Computed values

| Formula | Case | Functional | Remark | Fermi-referenced Ir 4f7/2 XPS binding energy calibrated to a single measured peak [eV] | XPS chemical shift of Ir 4f7/2 from the substrate component [eV] |
|---|---|---|---|---|---|
| Ir(111)-(2×2) with 0.25 ML of O in fcc sites | surface Ir atom (bonded to 9 Ir, and to C of the adsorbate; 1.1 Å below the adsorbate-free surface's top heavy atom) beside intact adsorbed acetylacetone (enol), θ = 0.98 nm⁻² | PBEsol ΔSCF on r²SCAN+rVV10 geometries | its lab check passed, but had no case like this; a bond of the surface opens | 60.45 | -0.35 |